Simulation summary

α-cristobalite SiO2(101) surface with 4.9 Si-CH3 groups per nm², surface C atom (bonded to 3 H, and to N of the adsorbate; 1.1 Å above the adsorbate-free surface's top heavy atom) beside reacted NF3 (split into CH3F2N (with CH3 from the slab, with no bond to the surface) and F (on Si)), coverage 0.61 per nm² | r2SCAN on r2SCAN+rVV10 geometries (remark: other products may be lower) | Bader effective charge of carbon in the ground state 0.28 e | final-state Bader charge of C, including the core-hole charge -0.81 e
H3PO4-assisted aqueous reaction Si(NHSiH3)2(OH)-OSiH3 + H2O (Si–O cleavage, Si oxynitride cluster model), 3 further explicit waters, etchant at 1 mol/L, associative path | ωB97M-V/SMD//B3LYP-D4 (remark: this method missed its lab check; the change with temperature is unreliable) | activation free energy at 80 °C (largest rise from the reactants or any earlier minimum) 77.9 kJ mol⁻¹ | log10 k (Eyring, per bond, k in s⁻¹, 80 °C, 1 M etchant) 1.3 | activation free energy at 160 °C (largest rise from the reactants or any earlier minimum) 96.4 kJ mol⁻¹ | log10 k (Eyring, per bond, k in s⁻¹, 160 °C, 1 M etchant) 1.3
amorphous-phase InGaZnO4, O atom (bonded to 1 In and 2 Ga; to 1 In, 2 Ga and 1 Zn without the defect; 2.49 Å from the defect) at an O vacancy (charge 0; the missing O was bonded to 2 In, 1 Ga and 1 Zn; nearest metals In at 2.0 Å, In at 2.1 Å, Ga at 2.4 Å, Zn at 2.4 Å and In at 3.2 Å) | LAK on r2SCAN geometries (remark: such values missed their lab check; a learned potential made the glass) | oxygen-17 quadrupolar coupling C_Q 3.97 MHz
hydroxylated (0001) surface of α-Al2O3 with a bridging OH density of 15.3 nm⁻², reaction O-H* + O-Co(C5H5)* → (O)2Co* + CpH (later ligand exchange; following O-H* + CoCp2 → O-Co(C5H5)* + CpH; the grafted Co is bonded to one O and two OH of the surface), 1.37 nm² cell | HSE06-D3(BJ)//r2SCAN+rVV10 (remark: r2SCAN+rVV10 missed its lab check on barriers; a spin crossing wasn't calculated; the reference surface isn't in its lowest form; the surface rearranged as it relaxed) | forward barrier from the beginning of the reaction path 1.53 eV | Ea,rev (from adsorbed products) 0.35 eV | Ea,overall incl. desorption (largest energy increase from any state to a later one) 2.55 eV
In-Ga-Zn oxide (amorphous, 1:3:2 metal atomic ratio), In atom (neighbours O at 2.11, 2.14, 2.14, 2.16 and 2.35 Å; nearest metal Ga at 2.97 Å; 2.27 Å from the defect) at an O vacancy (charge +2; the missing O was bonded to 1 In, 1 Ga and 1 Zn; nearest metals Zn at 1.7 Å, Ga at 2.0 Å, In at 2.3 Å, Ga at 2.6 Å and Ga at 2.8 Å) | r2SCAN (remark: not checked against measurements; a learned potential made the glass; without the cell's charged background, about 0.2 eV higher per unit of positive charge; with the core hole its sign may differ) | initial-state chemical shift of the In 1s binding energy from its mean in the defect-free film 0.97 eV | In 1s binding energy shift in the initial-state approximation, relative to the same atom without the defect 0.88 eV
bilayer of α-In2Se3-type Ga2Se3 (fourfold side down) in AbBcA CaAbC stacking, sites lettered from the bottom, anions in capitals | r2SCAN+rVV10 (remark: not checked against measurements) | energy relative to AbBcA BcCaB stacking 3.5 meV per unit cell | potential step (top vacuum minus bottom vacuum) -2498.8 mV | Δne transferred from the lower to the upper layer -1.85 ×10¹² cm⁻²
H-terminated Ge(100)-(2×1) (one H per dimer atom), etch step (*Ge)2(*GeH)GeF + H2O(g) → (*Ge)(*GeH)GeF(OH) + *GeH (H2O breaking the Ge-Ge back bond), 1.28 nm² cell | transition-state theory on r2SCAN+rVV10 (remark: this method missed its lab check on barriers) | log10 of the elementary-step rate per free surface site in s⁻¹ from the gas at p = 1 Torr and T = 25 °C -15.9 | log10 of the elementary-step rate per free surface site in s⁻¹ from the gas at p = 1 Torr and T = 250 °C -8.2 | log10 of the elementary-step rate per free surface site in s⁻¹ from the gas at p = 1 Torr and T = 600 °C -3.9 | log₁₀ of the surface reaction rate constant k (s⁻¹) from the adsorbed state at 25 °C -13.7 | log₁₀ of the surface reaction rate constant k (s⁻¹) from the adsorbed state at 250 °C -3.1 | log₁₀ of the surface reaction rate constant k (s⁻¹) from the adsorbed state at 600 °C 2.5
lanthanum-doped Hf0.5Zr0.5O2 in the polar Pca2_1 phase, La on 6.25% of cation sites with compensating V_O on 1.56% of O sites, (111) film at -3% biaxial strain, one quasi-random Hf15Zr15La2O63 cell, uniform polarization reversal with the polar and spacer layers swapping roles | r2SCAN+rVV10 (remark: this method missed its lab check; real films switch at far lower fields) | forward intrinsic coercive field (maximum-slope estimate from the switching path) 6.4 MV/cm | intrinsic Ec from the steepest slope of the path (backward) 3.1 MV/cm
aqueous cleavage of the Si-O bond of Si(OSi(OH)3)2(OH)-OSi(OH)3 (a cluster model of SiO2) by OH⁻, 3 further explicit waters, etchant at 1 mol/L, associative path | ωB97M-V/SMD//B3LYP-D4 (remark: this method missed its lab check; in ωB97M-V/SMD it lies below a neighboring minimum, so is no barrier from that side) | ΔG_TS1 relative to the sum of the isolated reactants (Si–O bond making, T = 25 °C) 13.9 kJ mol⁻¹ | G_rel of the 2nd TS (H transfer, 25 °C, reference: reactants at infinite separation) 8.3 kJ mol⁻¹
o-HfO2(100) on a-SiO2, model's only O atom bonded to two Hf and two Si in the amorphous SiO2 in a stack | PBEsol on HSE06 geometries (remark: atoms' shifts narrowly missed their lab check; one small model of the interface; includes this model's interface dipole) | initial-state O 1s binding-energy shift (relative to the mean line inside the orthorhombic HfO2) 1.44 eV
molybdenum monoboride (space group I4_1/amd, tetragonal), r2SCAN structure | LAK + Boltzmann transport with a constant relaxation time (remark: the same calculation in r2SCAN missed its lab check on Hall coefficients for a constant mean free path) | ordinary Hall effect (OHE) coefficient in a weak a-axis magnetic field at 295 K (negative for electrons) -1.14 ×10⁻¹⁰ m³/C | ordinary weak-field Hall coefficient at 295 K with the field along the c axis (negative for electron-like carriers) -0.271 ×10⁻¹⁰ m³/C | direction-averaged ordinary low-field Hall coefficient RH at 295 K (negative for electrons) -0.851 ×10⁻¹⁰ m³/C
fluorite calcium fluoride, vacancy–H defect pair (v_Ca–H_i), charge -1, atom: F with 3 Ca at 2.25 Å, 2.6 Å from the defect | r2SCAN ΔSCF (remark: such values missed their lab check, which had only other elements) | F 1s XPS chemical shift relative to the defect-free host -1.26 eV | initial-state term of ΔEB(F 1s) (defective minus perfect crystal) -1.29 eV | final-state contribution to the F 1s core-level shift relative to the perfect crystal 0.03 eV